Calculated properties

formula  space group  system  functional  remark  defect formation energy [eV]  measured
InAlAsSb  R3m  neutral H interstitial defect, pure-element reservoirs, 28-atom supercell  DFT-PBE  doubtful: it includes the strain energy of another functional's geometry  0.8  -
GeSi2N4  P21/m  neutral Si on the Ge site, pure-element reservoirs, 28-atom supercell  DFT-PBEsol  -  -2.4  -
In2GaAlP4  I-4  neutral vacant Al site, pure-element reservoirs, 32-atom supercell  r²SCAN+D3(BJ)  doubtful: it includes the strain energy of another functional's geometry  5.5  -
HfWN2  P3  neutral vacant Hf site (6-fold site), pure-element reservoirs, 36-atom supercell  PET-MAD-S 1.6 (machine-learned potential)  -  3.6  -
La3YO6  Cm  neutral vacant La site (site 2 of 3), pure-element reservoirs, 30-atom supercell  r²SCAN+rVV10  doubtful: it includes the strain energy of another functional's geometry  13.7  -
Ba2ZrTaO6  Fm-3m  neutral Ta vacancy, 40-atom cell, from the pure elements  MACE-MPA-0 (machine-learned potential)  -  4.0  -
diamond cubic Si  Fd-3m  neutral Si vacancy, 32-atom cell, from the pure elements  DFT-PBEsol  doubtful: it includes the strain energy of another functional's geometry  3.9  Si (Fd-3m): vacancy formation energy = 3.95 eV (single crystal, from unified metal diffusion and crystal growth defect data)
In3AlP3Sb  R3m  neutral vacant Sb site, pure-element reservoirs, 32-atom supercell  DFT-PBEsol  doubtful: it includes the strain energy of another functional's geometry  1.1  -
cubic ZnS  -  neutral vacant S site, supercell of 32 atoms, under zinc-rich conditions  DFT (LDA)  -  2.2  -
Na2PS3  C2/m  neutral vacant Na site (site 2 of 2), pure-element reservoirs, 36-atom supercell  PBE+D3  doubtful: it includes the strain energy of another functional's geometry  3.3  -
2H-SiC  P63mc  neutral Si vacancy, under +1.5% of biaxial strain in the (0001) plane, 36-atom cell, C-rich  DFT-PBE  -  6.9  -
cristobalite-type BPO4  I-4  neutral Li interstitial defect, pure-element reservoirs, 30-atom supercell  DFT-PBEsol  -  2.3  -
InAl2BP4  P3m1  neutral vacant Al site (site 2 of 2), pure-element reservoirs, 32-atom supercell  revPBE  doubtful: it includes the strain energy of another functional's geometry  3.5  -
MoTaTe4  P-6m2  neutral Te vacancy (next to 3 Mo), 24-atom cell, from the pure elements  DFT-PBE  doubtful: it includes the strain energy of another functional's geometry  2.8  -
GeSb2Se2Te2  -  neutral vacant Ge site in a sheet, pure-element reservoirs, 28-atom supercell  optB88-vdW  doubtful: it includes the strain energy of another functional's geometry  1.1  -
chlorargyrite (AgCl)  -  neutral vacant Cl site, supercell of 32 atoms, under silver-rich conditions  RPBE  -  0.8  -
InAl2Sb3  I-4m2  neutral In-on-Al antisite, 30-atom cell, from the pure elements  DFT-r2SCAN  -  0.0  -
KPt2Se3  R-3m  neutral vacant Se site, pure-element reservoirs, 24-atom supercell  DFT-r2SCAN  -  2.9  -
chalcopyrite ZnGeAs2  -  neutral Ge interstitial, pure-element reservoirs, 32-atom supercell  PET-OMAD-S+D3(BJ) (machine-learned potential)  -  2.5  -
Zr4C3N  R-3m  neutral C vacancy (site 2 of 2), 32-atom cell, from the pure elements  MACE-MPA-0 (machine-learned potential)  -  1.2  -
NbGe2  P3212  neutral vacant Nb site, supercell of 27 atoms, under niobium-rich conditions  DFT-PBEsol  -  2.9  -
InAlO3  P63/mmc  neutral vacant Al site, pure-element reservoirs, 30-atom supercell  DFT-PBEsol  -  12.0  -
Hf5SiN8  F-43m  neutral Si on the N site (next to 4 Hf), pure-element reservoirs, 28-atom supercell  DFT (LDA)  doubtful: it includes the strain energy of another functional's geometry  4.6  -
Mg2SnGeO6  R3  neutral Ge on the Mg site (site 1 of 2), pure-element reservoirs, 40-atom supercell  MACE-MPA-0 (machine-learned potential)  -  4.1  -